When ZrSn$_2$GeO$_8$ [I-4, no. 82] is calculated with rigid-ion Morse (force field) (remark: doubtful: the cell and its end members may not have kept one structure), the energy of mixing from Zr3GeO8 and Sn3GeO8 in the I-42m structure is 8.261 meV/atom.